DFT results

Sn substituting for As (site 2 of 3) in InAlPAs (space group Pm) (1 in 6) was studied in LDA (remark: doubtful: it includes the strain energy of another functional's geometry), where its substitution energy equals 1.8 eV.